{"formula": "Hf2Si2O5N2 with an amorphous structure", "case": "reaction Hf-O + NH3 → Hf-NH2 + H-O of one molecule with one Hf-O bond, one representative bond, d(Hf–O) = 2.33 Å, attacked Hf bound to 5 O + 2 N, leaving O to 1 Si + 2 Hf, angles to the bond at O = 87°, 108°", "xc": "r2SCAN on r2SCAN+rVV10 geometries", "remark": "not checked against measurements; a learned potential made the glass; other bonds change too; the search is unsure in glasses with a metal", "encounter complex energy relative to the infinitely separated molecule and glass [eV]": 0.45}
{"formula": "BPSG (Si28B6P4O75 model, Si:B:P = 14:3:2)", "case": "reaction P-O + HCl → P-Cl + H-O of one molecule with one P-O bond, attack on P in one PO4 unit, breaking a representative 1.56 Å bond to the O that bridges 1 P and 1 Si at 147°", "xc": "r2SCAN+rVV10", "remark": "not checked against measurements; the glass is a bond-switching model", "encounter complex energy relative to the infinitely separated molecule and glass [eV]": -0.01}
{"formula": "densified a-SiO2", "case": "reaction Si-O + H2 → Si-H + H-O of one molecule with one Si-O bond, for one 1.65 Å Si–O bond selected for low product energy, attacked Si coordinated by 4 O, leaving O by 2 Si, Si–O–Si angle 124°", "xc": "PBE0-D3(BJ) on r2SCAN+rVV10 geometries", "remark": "not checked against measurements; the glass is a bond-switching model", "encounter complex energy relative to the infinitely separated molecule and glass [eV]": 0.19}
{"formula": "amorphous SiOCN containing 11 atomic percent hydrogen (modeled as Si40O40N18C10H14)", "case": "reaction Si-O + CH3OH → Si-OCH3 + H-O of one molecule with one Si-O bond, at one 1.68 Å bond picked for a low product, with the attacked Si bonded to 2 O, 1 N and 1 C, and the leaving O to 2 Si at an angle of 153° to the bond", "xc": "rev-vdW-DF2 on r2SCAN+rVV10 geometries", "remark": "not checked against measurements; the glass is a bond-switching model", "encounter complex energy relative to the infinitely separated molecule and glass [eV]": -0.72}
{"formula": "a-Si:H (10% H, H12Si108 cell)", "case": "reaction Si-Si + H2S → Si-SH + H-Si of one molecule with one Si-Si bond, one site selected for a low TS, d(Si–Si) = 2.35 Å, neighbors: 4 Si (attacked atom), 4 Si (leaving atom), angles to the bond at the leaving atom = 99°, 104°, 119°", "xc": "rev-vdW-DF2 on r2SCAN+rVV10 geometries", "remark": "not checked against measurements; a learned potential made the glass; some cells of the glass have a lower form", "encounter complex energy relative to the infinitely separated molecule and glass [eV]": -0.40}
{"formula": "La2Si2O7 with an amorphous structure", "case": "reaction Si-O + HF → Si-F + H-O of one molecule with one Si-O bond, attack on Si in one SiO4 unit, breaking a representative 1.61 Å bond to O with 1 Si and 3 La neighbors at 94°, 96° and 145° to that bond", "xc": "r2SCAN on r2SCAN+rVV10 geometries", "remark": "not checked against measurements; a learned potential made the glass; other bonds change too; the search is unsure in glasses with a metal", "encounter complex energy relative to the infinitely separated molecule and glass [eV]": -0.45}
{"formula": "amorphous SiC:H dielectric whose H atomic fraction is 42% (represented by Si40C44H60)", "case": "reaction Si-C + HCl → Si-Cl + H-C of one molecule with one Si-C bond, at one typical 1.92 Å bond of the attacked SiC4 unit, leaving-group C attached to 2 H and 2 Si, its other bonds at 103°, 109° and 120° to this one", "xc": "r2SCAN+rVV10", "remark": "not checked against measurements; the glass is a bond-switching model", "encounter complex energy relative to the infinitely separated molecule and glass [eV]": 2.38}
{"formula": "amorphous Al3O3N", "case": "reaction Al-N + NH3 → Al-NH2 + H-N of one molecule with one Al-N bond, at one 1.91 Å bond picked as typical, with the attacked Al bonded to 1 O and 3 N, and the leaving N to 4 Al at angles of 87°, 113° and 114° to the bond", "xc": "r2SCAN on r2SCAN+rVV10 geometries", "remark": "not checked against measurements; a learned potential made the glass; other bonds change too; the search is unsure in glasses with a metal", "encounter complex energy relative to the infinitely separated molecule and glass [eV]": 2.19}